Q: What does LAK give for Sb (Pm-3m)?
A: The N(E) within ~0.2 eV of E_F is 0.481 states/eV per atom and the average band velocity magnitude at E_F is 15.83 10⁵ m/s.

Q: What does revPBE give for Sn3InAu (#9)?
A: The N(E) within ~0.2 eV of E_F is 0.432 states/eV per atom.